Calculated properties

r²SCAN run on TiSi in Cmcm, no. 63 finished: plasma frequency = 3.07 eV, rms Fermi velocity = 4.24 ×10⁵ m/s, resistivity times mean free path = 23.2 ×10⁻¹⁶ Ω m², lowest plasma frequency = 2.94 eV, highest plasma frequency = 3.25 eV, resistivity times mean free path along best axis = 21.6 ×10⁻¹⁶ Ω m²